DFT results

Within rev-vdW-DF2, adsorbed CHCHCHCHCHCH on W(110) is found to have a shortest C–W bond length between adsorbate and surface of 2.14 Å, a shortest H–W bond length between adsorbate and surface of 2.11 Å, a maximum C-C bond length within the adsorbate of 1.50 Å and a carbon–hydrogen bond length in the adsorbate of 1.15 Å.